Computed values

## Sb2Se2Te (space group R-3m), W substituting for Sb, 1 in 14
r2SCAN+rVV10 results
lattice constant a: 4.103 Å
lattice constant c: 29.52 Å
mean distance from the doped site to its 6 nearest neighbours: 2.713 Å
change in volume per atom: -1.512 %

## Ti3Ga (space group Pm-3n), neutral Ti vacancy, 32-atom cell
HSE06 hybrid DFT results
density of states within about 0.4 eV of the Fermi level: 0.821 states/eV per atom

## Sc4ZrAg (space group P4/mmm, #123)
HSEsol results
density of states within about 0.2 eV of the Fermi level: 0.926 states/eV per atom

## Cd3Ga2GeO8 (space group Cm, #8), neutral vacant Cd site (site 3 of 3), 28 atoms per supercell, pure elements as reference
AM05 results
remark: doubtful: it includes the strain energy of another functional's geometry
formation energy: 4.89 eV